First-principles data

According to PET-MAD-S 1.6+D3(BJ) (machine-learned potential), trigonal Hg₅MgS₃Se₃ in P3m1 has an elastic constant C44 of 11.90 GPa, a Poisson's ratio (Hill average) of 0.380, a longitudinal speed of sound in a polycrystal of 3.189 km/s, a transverse speed of sound in a polycrystal of 1.405 km/s and an elastic Debye temperature of 157.6 K.
According to GGA-PBEsol, Ga4In2As5Sb in P3m1 has an elastic constant C44 of 24.26 GPa, a Poisson's ratio (Hill average) of 0.285, a Vickers hardness (empirical estimate) of 4.436 GPa, a longitudinal speed of sound in a polycrystal of 4.226 km/s, a transverse speed of sound in a polycrystal of 2.318 km/s and an elastic Debye temperature of 261.6 K.
At the SevenNet-0 (machine-learned potential) level, tetragonal silver gallium oxide AgGaO₂ in I4̄2d (remark: doubtful: the cell is unstable against strain in DFT) shows an elastic constant C44 of 14.23 GPa, a Poisson's ratio (Hill average) of 0.426, a longitudinal speed of sound in a polycrystal of 4.434 km/s, a transverse speed of sound in a polycrystal of 1.594 km/s and an elastic Debye temperature of 223.3 K.
According to PET-MAD-S 1.6 (machine-learned potential), tetragonal Nb-Cu-Rh-Al compound NbCuRhAl in P4mm has an elastic constant C44 of 97.27 GPa, a Poisson's ratio (Hill average) of 0.303, a longitudinal speed of sound in a polycrystal of 5.669 km/s, a transverse speed of sound in a polycrystal of 3.013 km/s and an elastic Debye temperature of 413.4 K.
According to MACE-MPA-0 (machine-learned potential), trigonal titanium scandium oxide Ti₆Sc₂O in P3̄m1 has an elastic constant C44 of 52.11 GPa, a Poisson's ratio (Hill average) of 0.330, a longitudinal speed of sound in a polycrystal of 6.145 km/s, a transverse speed of sound in a polycrystal of 3.098 km/s and an elastic Debye temperature of 403.3 K.
According to PET-MAD-S 1.6 (machine-learned potential), rhombohedral niobium nitride Nb₄N₃ in R3̄m has an elastic constant C44 of 130.6 GPa, a Poisson's ratio (Hill average) of 0.324, a longitudinal speed of sound in a polycrystal of 5.840 km/s, a transverse speed of sound in a polycrystal of 2.982 km/s and an elastic Debye temperature of 433.3 K.
In experiments on CdO3Sn (perovskite structure, Pnma), the longitudinal speed of sound is 6.33 km/s (polycrystal) and the transverse speed of sound is 3.38 km/s (polycrystal). At the PET-OMAD-S (machine-learned potential) level, ilmenite CdO₃Sn shows an elastic constant C44 of 27.78 GPa, a Poisson's ratio (Hill average) of 0.365, a longitudinal speed of sound in a polycrystal of 5.217 km/s, a transverse speed of sound in a polycrystal of 2.406 km/s and an elastic Debye temperature of 343.1 K.
At the SevenNet-l3i5 (machine-learned potential) level, rhombohedral tantalum vanadium molybdenum oxide TaV₂MoO₆ in R3 shows an elastic constant C44 of 63.51 GPa, a Poisson's ratio (Hill average) of 0.330, a longitudinal speed of sound in a polycrystal of 5.709 km/s, a transverse speed of sound in a polycrystal of 2.879 km/s and an elastic Debye temperature of 420.2 K.